We ran PBEsol + Boltzmann transport with a constant mean free path on hexagonal Zr-Ir-Sn compound ZrIrSn (space group P-62m, no. 189) (r²SCAN geometry) (remark: the same calculation in r2SCAN missed its lab check; so anisotropic that a polycrystal's value can lie far from the mean; numerically unsure, as it hardly conducts in one direction) and found that its Hall carrier density at 295 K from the absolute value of the average Hall coefficient is 0.134 ×10²² cm⁻³.

We ran PBEsol + Boltzmann transport with a constant mean free path on orthorhombic sodium silicide (NaSi6) (space group Cmcm, no. 63) (r2SCAN-relaxed structure, a < b < c) (remark: the same calculation in r2SCAN missed its lab check; so anisotropic that a polycrystal's value can lie far from the mean) and found that its Hall carrier density at 295 K from the absolute value of the average Hall coefficient is 1.04 ×10²² cm⁻³ and its Hall mobility μ_H at 295 K per nanometer of mean free path is 2.60 cm2/V·s.

We ran r²SCAN + spin-orbit coupling + Boltzmann transport with a constant mean free path on orthorhombic Sr-Ag compound SrAg (space group Pnma, no. 62) (relaxed using the r2SCAN functional, b the shortest axis and a the longest) (remark: the same calculation in r2SCAN missed its lab check) and found that its Hall carrier density at 295 K from the absolute value of the average Hall coefficient is 9.20 ×10²² cm⁻³ and its Hall mobility μ_H at 295 K per nanometer of mean free path is 0.306 cm2/V·s.

When RbHg2 (space group Imma) (r2SCAN structure, axes a < b < c) is calculated with PBEsol + Boltzmann transport with a constant mean free path (remark: the same calculation in r2SCAN missed its lab check), the Hall carrier density at 295 K from the absolute value of the average Hall coefficient is 2.51 ×10²² cm⁻³ and the Hall mobility μ_H at 295 K per nanometer of mean free path is 1.16 cm2/V·s.

We ran PBEsol + Boltzmann transport with a constant mean free path on L12 ZrRh3 (space group Pm-3m) (r2SCAN structure) (remark: the same calculation in r2SCAN missed its lab check) and found that its Hall carrier density at 295 K from the absolute value of the average Hall coefficient is 4.84 ×10²² cm⁻³ and its Hall mobility μ_H at 295 K per nanometer of mean free path is 1.79 cm2/V·s.

When NiAs-type scandium monotelluride (r²SCAN geometry) is calculated with r²SCAN + Boltzmann transport with a constant mean free path (remark: this method missed its lab check; without dispersion, so weakly bound layers or chains may lie too far apart; so anisotropic that a polycrystal's value can lie far from the mean), the Hall carrier density at 295 K from the absolute value of the average Hall coefficient is 3.33 ×10²² cm⁻³ and the Hall mobility μ_H at 295 K per nanometer of mean free path is 0.943 cm2/V·s.

We ran HSE06 + Boltzmann transport with a constant mean free path on tetragonal B2GeIr5Mg2 (space group P4/mbm, no. 127) (r²SCAN geometry) (remark: the same calculation in r2SCAN missed its lab check; so anisotropic that a polycrystal's value can lie far from the mean) and found that its Hall carrier density at 295 K from the absolute value of the average Hall coefficient is 2.09 ×10²² cm⁻³ and its Hall mobility μ_H at 295 K per nanometer of mean free path is 1.10 cm2/V·s.

When Y2Mo3Si4 (space group P21/c) (r2SCAN structure, axes c < a < b) is calculated with r²SCAN + Boltzmann transport with a constant mean free path (remark: this method missed its lab check), the Hall carrier density at 295 K from the absolute value of the average Hall coefficient is 0.430 ×10²² cm⁻³ and the Hall mobility μ_H at 295 K per nanometer of mean free path is 2.74 cm2/V·s.

When hexagonal Sr-Cu compound SrCu (space group P6_3/mmc, no. 194) (r²SCAN geometry) is calculated with r²SCAN + spin-orbit coupling + Boltzmann transport with a constant mean free path (remark: the same calculation in r2SCAN missed its lab check; without dispersion, so weakly bound layers or chains may lie too far apart), the Hall carrier density at 295 K from the absolute value of the average Hall coefficient is 3.66 ×10²² cm⁻³ and the Hall mobility μ_H at 295 K per nanometer of mean free path is 0.861 cm2/V·s.

We ran r²SCAN + spin-orbit coupling + Boltzmann transport with a constant mean free path on tetragonal yttrium dicarbide (r²SCAN geometry) (remark: the same calculation in r2SCAN missed its lab check) and found that its Hall carrier density at 295 K from the absolute value of the average Hall coefficient is 2.73 ×10²² cm⁻³ and its Hall mobility μ_H at 295 K per nanometer of mean free path is 2.15 cm2/V·s.

We ran r²SCAN + Boltzmann transport with a constant mean free path on hexagonal lead niobium sulfide (PbNb3S6) (space group P6_3/mcm, no. 193) (r²SCAN geometry) (remark: this method missed its lab check; so anisotropic that a polycrystal's value can lie far from the mean; numerically unsure, as it hardly conducts in one direction) and found that its Hall carrier density at 295 K from the absolute value of the average Hall coefficient is 0.562 ×10²² cm⁻³.

When Rh2P (space group Fm-3m) (r2SCAN structure) is calculated with LAK + Boltzmann transport with a constant mean free path (remark: the same calculation in r2SCAN missed its lab check), the Hall carrier density at 295 K from the absolute value of the average Hall coefficient is 2.54 ×10²² cm⁻³ and the Hall mobility μ_H at 295 K per nanometer of mean free path is 2.56 cm2/V·s.

We ran r²SCAN + Boltzmann transport with a constant mean free path on Al5Mo (space group R-3c) (r2SCAN structure) (remark: this method missed its lab check) and found that its Hall carrier density at 295 K from the absolute value of the average Hall coefficient is 1.68 ×10²² cm⁻³ and its Hall mobility μ_H at 295 K per nanometer of mean free path is 1.74 cm2/V·s.

We ran r²SCAN + spin-orbit coupling + Boltzmann transport with a constant mean free path on MnP-type ZrTe (space group Pnma) (r2SCAN structure, axes b < c < a) (remark: the same calculation in r2SCAN missed its lab check) and found that its Hall carrier density at 295 K from the absolute value of the average Hall coefficient is 0.482 ×10²² cm⁻³ and its Hall mobility μ_H at 295 K per nanometer of mean free path is 3.04 cm2/V·s.

We ran LAK + Boltzmann transport with a constant mean free path on monoclinic molybdenum tetraphosphide (space group C2/c, no. 15) (crystal structure from r2SCAN, cell edges a, c, b in order of increasing length) (remark: the same calculation in r2SCAN missed its lab check; its Fermi surface is small, so slight doping could change this greatly) and found that its Hall carrier density at 295 K from the absolute value of the average Hall coefficient is 0.0538 ×10²² cm⁻³ and its Hall mobility μ_H at 295 K per nanometer of mean free path is 3.29 cm2/V·s.

When orthorhombic Pd-Bi compound Pd3Bi (space group Pmma, no. 51) (structure relaxed with r2SCAN, axes chosen so that a > b > c) is calculated with LAK + Boltzmann transport with a constant mean free path (remark: the same calculation in r2SCAN missed its lab check), the Hall carrier density at 295 K from the absolute value of the average Hall coefficient is 3.98 ×10²² cm⁻³ and the Hall mobility μ_H at 295 K per nanometer of mean free path is 0.838 cm2/V·s.

We ran PBEsol + Boltzmann transport with a constant mean free path on tetragonal hafnium nickel silicide (HfNi2Si2) (space group I4/mmm, no. 139) (r²SCAN geometry) (remark: the same calculation in r2SCAN missed its lab check) and found that its Hall carrier density at 295 K from the absolute value of the average Hall coefficient is 8.43 ×10²² cm⁻³ and its Hall mobility μ_H at 295 K per nanometer of mean free path is 0.765 cm2/V·s.

We ran LAK + Boltzmann transport with a constant mean free path on CsCl-type GaRu (r²SCAN geometry) (remark: the same calculation in r2SCAN missed its lab check) and found that its Hall carrier density at 295 K from the absolute value of the average Hall coefficient is 4.14 ×10²² cm⁻³ and its Hall mobility μ_H at 295 K per nanometer of mean free path is 2.57 cm2/V·s.

When tetragonal calcium platinum arsenide (CaPtAs) (space group I4_1md, no. 109) (r²SCAN geometry) is calculated with LAK + Boltzmann transport with a constant mean free path (remark: the same calculation in r2SCAN missed its lab check; so anisotropic that a polycrystal's value can lie far from the mean), the Hall carrier density at 295 K from the absolute value of the average Hall coefficient is 1.72 ×10²² cm⁻³ and the Hall mobility μ_H at 295 K per nanometer of mean free path is 1.49 cm2/V·s.

We ran PBEsol + Boltzmann transport with a constant mean free path on tetragonal yttrium aluminum carbide (Y5Al3C4) (space group P4/mbm, no. 127) (r²SCAN geometry) (remark: the same calculation in r2SCAN missed its lab check) and found that its Hall carrier density at 295 K from the absolute value of the average Hall coefficient is 1.57 ×10²² cm⁻³ and its Hall mobility μ_H at 295 K per nanometer of mean free path is 1.31 cm2/V·s.

When orthorhombic Y-Pd-Ga compound YPdGa2 (space group Cmcm, no. 63) (crystal structure from r2SCAN, cell edges a, c, b in order of increasing length) is calculated with r²SCAN + spin-orbit coupling + Boltzmann transport with a constant mean free path (remark: the same calculation in r2SCAN missed its lab check), the Hall carrier density at 295 K from the absolute value of the average Hall coefficient is 1.49 ×10²² cm⁻³ and the Hall mobility μ_H at 295 K per nanometer of mean free path is 2.62 cm2/V·s.

When Y3GaC (space group Pm-3m) (r2SCAN structure) is calculated with r²SCAN + Boltzmann transport with a constant mean free path (remark: this method missed its lab check; its Fermi surface is small, so slight doping could change this greatly), the Hall carrier density at 295 K from the absolute value of the average Hall coefficient is 0.0335 ×10²² cm⁻³ and the Hall mobility μ_H at 295 K per nanometer of mean free path is 6.27 cm2/V·s.

When ScFeB4 (space group Pbam) (r2SCAN structure, axes c < a < b) is calculated with LAK + Boltzmann transport with a constant mean free path (remark: the same calculation in r2SCAN missed its lab check), the Hall carrier density at 295 K from the absolute value of the average Hall coefficient is 1.55 ×10²² cm⁻³ and the Hall mobility μ_H at 295 K per nanometer of mean free path is 1.51 cm2/V·s.

When orthorhombic yttrium copper germanide (Y2CuGe6) (space group Amm2, no. 38) (r²SCAN geometry, b < a < c setting) is calculated with LAK + Boltzmann transport with a constant mean free path (remark: the same calculation in r2SCAN missed its lab check), the Hall carrier density at 295 K from the absolute value of the average Hall coefficient is 0.811 ×10²² cm⁻³ and the Hall mobility μ_H at 295 K per nanometer of mean free path is 2.99 cm2/V·s.

When hexagonal Mg-Ir compound Mg3Ir (space group P6_3/mmc, no. 194) (r²SCAN geometry) is calculated with PBEsol + Boltzmann transport with a constant mean free path (remark: the same calculation in r2SCAN missed its lab check), the Hall carrier density at 295 K from the absolute value of the average Hall coefficient is 6.65 ×10²² cm⁻³ and the Hall mobility μ_H at 295 K per nanometer of mean free path is 0.614 cm2/V·s.

When La2Rh2Cd (space group P4/mbm) (r2SCAN structure) is calculated with r²SCAN + spin-orbit coupling + Boltzmann transport with a constant mean free path (remark: the same calculation in r2SCAN missed its lab check), the Hall carrier density at 295 K from the absolute value of the average Hall coefficient is 2.13 ×10²² cm⁻³ and the Hall mobility μ_H at 295 K per nanometer of mean free path is 1.20 cm2/V·s.

We ran HSE06 + Boltzmann transport with a constant mean free path on Y2Au2Sn (space group P42/mnm) (r2SCAN structure) (remark: the same calculation in r2SCAN missed its lab check; so anisotropic that a polycrystal's value can lie far from the mean) and found that its Hall carrier density at 295 K from the absolute value of the average Hall coefficient is 1.99 ×10²² cm⁻³ and its Hall mobility μ_H at 295 K per nanometer of mean free path is 1.09 cm2/V·s.

We ran LAK + Boltzmann transport with a constant mean free path on SrPt2As2 (space group P4/nmm) (r2SCAN structure) (remark: the same calculation in r2SCAN missed its lab check; so anisotropic that a polycrystal's value can lie far from the mean) and found that its Hall carrier density at 295 K from the absolute value of the average Hall coefficient is 3.17 ×10²² cm⁻³ and its Hall mobility μ_H at 295 K per nanometer of mean free path is 1.27 cm2/V·s.

When tetragonal hafnium copper phosphide (Hf4CuP) (space group P4/mcc, no. 124) (r²SCAN geometry) is calculated with PBEsol + Boltzmann transport with a constant mean free path (remark: the same calculation in r2SCAN missed its lab check), the Hall carrier density at 295 K from the absolute value of the average Hall coefficient is 8.34 ×10²² cm⁻³ and the Hall mobility μ_H at 295 K per nanometer of mean free path is 0.478 cm2/V·s.

When LaOs4B4 (space group P42/n) (r2SCAN structure) is calculated with r²SCAN + spin-orbit coupling + Boltzmann transport with a constant mean free path (remark: the same calculation in r2SCAN missed its lab check), the Hall carrier density at 295 K from the absolute value of the average Hall coefficient is 2.73 ×10²² cm⁻³ and the Hall mobility μ_H at 295 K per nanometer of mean free path is 0.938 cm2/V·s.

When β-MgAgSb (space group P4/nmm) (r2SCAN structure) is calculated with r²SCAN + Boltzmann transport with a constant mean free path (remark: this method missed its lab check; the bands' parts of the mean Hall coefficient nearly cancel, so unequal scattering could change even its sign), the Hall carrier density at 295 K from the absolute value of the average Hall coefficient is 0.589 ×10²² cm⁻³ and the Hall mobility μ_H at 295 K per nanometer of mean free path is 1.49 cm2/V·s.

We ran r²SCAN + spin-orbit coupling + Boltzmann transport with a constant mean free path on Os2Al3 (space group I4/mmm) (r2SCAN structure) (remark: the same calculation in r2SCAN missed its lab check; so anisotropic that a polycrystal's value can lie far from the mean) and found that its Hall carrier density at 295 K from the absolute value of the average Hall coefficient is 1.78 ×10²² cm⁻³ and its Hall mobility μ_H at 295 K per nanometer of mean free path is 2.15 cm2/V·s.